Computed values

1. SnWMoS6 (Cm), +1% uniaxial strain along [010]: DD-PBE0 calculated band gap 0.7 eV